| crystal | symmetry | method | result |
|---|---|---|---|
| Ca-La-Cu-Sn compound CaLaCuSn | F-43m | r2SCAN | 5d-projected electron count per La site in the occupied bands 2.4; La 5d-band center vs. EF (occupied states) -2.31 eV; 4f-projected electron count per La site in the occupied bands 0.2; La 4f-band center vs. EF (occupied states) -1.40 eV; 3d-projected electron count per Cu site in the occupied bands 9.8; Cu 3d-band center vs. EF (occupied states) -2.76 eV |
| Y-Co-Ga compound Y2Co3Ga5 | Ibam | r2SCAN | 4p-projected electron count per Ga site in the occupied bands 2.3; Ga 4p-band center vs. EF (occupied states) -3.00 eV |
| Y-Co-Pb compound Y12Co6Pb | Im-3 | r2SCAN | 6p-projected electron count per Pb site in the occupied bands 3.3; Pb 6p-band center vs. EF (occupied states) -2.02 eV |
| TiTaMoGa | P4mm | r2SCAN | 3d-projected electron count per Ti site in the occupied bands 2.8; Ti 3d-band center vs. EF (occupied states) -1.80 eV; 5d-projected electron count per Ta site in the occupied bands 4.0; Ta 5d-band center vs. EF (occupied states) -2.34 eV; 4d-projected electron count per Mo site in the occupied bands 5.4; Mo 4d-band center vs. EF (occupied states) -2.16 eV |
| CsAgCuCl4 | P21/m | r²SCAN+U+rVV10 | 5p-projected electron count per Cs site in the occupied bands 6.0; VBM-referenced center of mass of the occupied Cs 5p partial DOS -6.88 eV; 4d-projected electron count per Ag site in the occupied bands 9.8; VBM-referenced center of mass of the occupied Ag 4d partial DOS -2.20 eV; 3d-projected electron count per Cu site in the occupied bands 9.4; VBM-referenced center of mass of the occupied Cu 3d partial DOS -3.67 eV |
| YbGeF7 | P21 | r2SCAN | 4p-projected electron count per Ge site in the occupied bands 0.7; VBM-referenced center of mass of the occupied Ge 4p partial DOS -5.39 eV; 2p-projected electron count per F site in the occupied bands 5.6; VBM-referenced center of mass of the occupied F 2p partial DOS -2.96 eV |
| La2Pt4CuGe3 (lanthanum platinum copper germanide) | P-4m2 | r2SCAN | 5d-projected electron count per La site in the occupied bands 2.1; La 5d-band center vs. EF (occupied states) -2.81 eV; 4f-projected electron count per La site in the occupied bands 0.2; La 4f-band center vs. EF (occupied states) -2.19 eV; 5d-projected electron count per Pt site in the occupied bands 9.0; Pt 5d-band center vs. EF (occupied states) -3.71 eV |
| La2Ir3AgSb4 (lanthanum iridium silver antimonide) | P-4m2 | r2SCAN | 5d-projected electron count per La site in the occupied bands 2.2; La 5d-band center vs. EF (occupied states) -2.55 eV; 4f-projected electron count per La site in the occupied bands 0.2; La 4f-band center vs. EF (occupied states) -1.62 eV; 5d-projected electron count per Ir site in the occupied bands 8.2; Ir 5d-band center vs. EF (occupied states) -2.80 eV |
| FeAuSn2 | P-3m1 | r2SCAN | 3d-projected electron count per Fe site in the occupied bands 6.7; Fe 3d-band center vs. EF (occupied states) -2.74 eV; 5d-projected electron count per Au site in the occupied bands 9.6; Au 5d-band center vs. EF (occupied states) -5.37 eV; 5s-projected electron count per Sn site in the occupied bands 1.6; Sn 5s-band center vs. EF (occupied states) -7.47 eV |
| Ti6RuAs2 (titanium ruthenium arsenide) | P-62m | r2SCAN | 3d-projected electron count per Ti site in the occupied bands 2.9; Ti 3d-band center vs. EF (occupied states) -1.65 eV; 4d-projected electron count per Ru site in the occupied bands 7.4; Ru 4d-band center vs. EF (occupied states) -3.03 eV; 4s-projected electron count per As site in the occupied bands 1.6; As 4s-band center vs. EF (occupied states) -11.96 eV |
| Al3BN4 | Cm | r2SCAN | 3p-projected electron count per Al site in the occupied bands 0.8; VBM-referenced center of mass of the occupied Al 3p partial DOS -3.34 eV; 2p-projected electron count per B site in the occupied bands 1.3; VBM-referenced center of mass of the occupied B 2p partial DOS -3.86 eV; 2p-projected electron count per N site in the occupied bands 4.5; VBM-referenced center of mass of the occupied N 2p partial DOS -2.78 eV |
| C11H8BrNO3 | P-1 | r²SCAN+rVV10 | 2p-projected electron count per C site in the occupied bands 2.6; VBM-referenced center of mass of the occupied C 2p partial DOS -4.92 eV; 1s-projected electron count per H site in the occupied bands 0.7; VBM-referenced center of mass of the occupied H 1s partial DOS -5.43 eV; 2p-projected electron count per O site in the occupied bands 4.5; VBM-referenced center of mass of the occupied O 2p partial DOS -3.66 eV |
| InZrBr5 | C2/c | r²SCAN+rVV10 | 5s-projected electron count per In site in the occupied bands 2.0; VBM-referenced center of mass of the occupied In 5s partial DOS -2.16 eV; 5p-projected electron count per In site in the occupied bands 0.8; 4d-projected electron count per Zr site in the occupied bands 2.5; 4p-projected electron count per Br site in the occupied bands 5.3; VBM-referenced center of mass of the occupied Br 4p partial DOS -2.25 eV |
| SrMg3TiN4 (strontium magnesium titanium nitride) | I41/a | r2SCAN | 3d-projected electron count per Ti site in the occupied bands 2.3; VBM-referenced center of mass of the occupied Ti 3d partial DOS -2.08 eV; 2p-projected electron count per N site in the occupied bands 4.7; VBM-referenced center of mass of the occupied N 2p partial DOS -1.64 eV |
| Hf-Nb-Rh compound Hf4NbRh3 | Pmmm | r2SCAN | 5d-projected electron count per Hf site in the occupied bands 2.9; Hf 5d-band center vs. EF (occupied states) -2.65 eV; 4d-projected electron count per Nb site in the occupied bands 4.6; Nb 4d-band center vs. EF (occupied states) -1.45 eV; 4d-projected electron count per Rh site in the occupied bands 8.3; Rh 4d-band center vs. EF (occupied states) -3.32 eV |
| Zn3MnSe4 (zinc manganese selenide) | P-43m | r2SCAN | 3d-projected electron count per Zn site in the occupied bands 10; VBM-referenced center of mass of the occupied Zn 3d partial DOS -6.60 eV; 3d-projected electron count per Mn site in the occupied bands 5.3; VBM-referenced center of mass of the occupied Mn 3d partial DOS -2.63 eV; 4p-projected electron count per Se site in the occupied bands 5.2; VBM-referenced center of mass of the occupied Se 4p partial DOS -2.65 eV |
| YNiSi (yttrium nickel silicide) | Pnma | r2SCAN | 4d-projected electron count per Y site in the occupied bands 2.2; Y 4d-band center vs. EF (occupied states) -2.63 eV; 3d-projected electron count per Ni site in the occupied bands 8.8; Ni 3d-band center vs. EF (occupied states) -1.97 eV; 3p-projected electron count per Si site in the occupied bands 3.2; Si 3p-band center vs. EF (occupied states) -2.80 eV |
| YbMo6S8 | R-3 | r2SCAN | 5d-projected electron count per Yb site in the occupied bands 1.6; 4f-projected electron count per Yb site in the occupied bands 13.6; Yb 4f-band center vs. EF (occupied states) -0.85 eV; 4d-projected electron count per Mo site in the occupied bands 5.1; Mo 4d-band center vs. EF (occupied states) -2.63 eV; 3p-projected electron count per S site in the occupied bands 4.5 |
| C2H14CuF8N2O4V2 | P-1 | r²SCAN+U+rVV10 | 3d-projected electron count per V site in the occupied bands 2.9; VBM-referenced center of mass of the occupied V 3d partial DOS -3.41 eV; 2p-projected electron count per C site in the occupied bands 2.9; VBM-referenced center of mass of the occupied C 2p partial DOS -6.13 eV; 2p-projected electron count per O site in the occupied bands 4.8; VBM-referenced center of mass of the occupied O 2p partial DOS -4.39 eV |
| Sc4GeAsSe2 | P2/m | r2SCAN | 4s-projected electron count per As site in the occupied bands 1.6; As 4s-band center vs. EF (occupied states) -11.53 eV; 4p-projected electron count per As site in the occupied bands 4.1; As 4p-band center vs. EF (occupied states) -3.34 eV; 4p-projected electron count per Se site in the occupied bands 4.8; Se 4p-band center vs. EF (occupied states) -4.69 eV |
| Ba2AlSi (barium aluminum silicide) | P21/m | r2SCAN | 5p-projected electron count per Ba site in the occupied bands 6.0; Ba 5p-band center vs. EF (occupied states) -14.11 eV; 3p-projected electron count per Al site in the occupied bands 2.7; Al 3p-band center vs. EF (occupied states) -1.95 eV; 3p-projected electron count per Si site in the occupied bands 3.7; Si 3p-band center vs. EF (occupied states) -1.81 eV |
| InSnO2F | P4mm | r²SCAN+rVV10 | 5s-projected electron count per In site in the occupied bands 0.5; VBM-referenced center of mass of the occupied In 5s partial DOS -5.94 eV; 5p-projected electron count per In site in the occupied bands 0.7; VBM-referenced center of mass of the occupied In 5p partial DOS -4.33 eV; 5s-projected electron count per Sn site in the occupied bands 1.6; VBM-referenced center of mass of the occupied Sn 5s partial DOS -3.93 eV |
| Hf-Pd-Hg compound Hf2Pd3Hg | P4mm | r2SCAN | 5d-projected electron count per Hf site in the occupied bands 3.0; Hf 5d-band center vs. EF (occupied states) -2.76 eV; 4d-projected electron count per Pd site in the occupied bands 9.2; Pd 4d-band center vs. EF (occupied states) -3.50 eV; 5d-projected electron count per Hg site in the occupied bands 9.8; Hg 5d-band center vs. EF (occupied states) -8.30 eV |
| SrAg2AuIn | Imm2 | r2SCAN | 5p-projected electron count per In site in the occupied bands 2.5; In 5p-band center vs. EF (occupied states) -2.73 eV |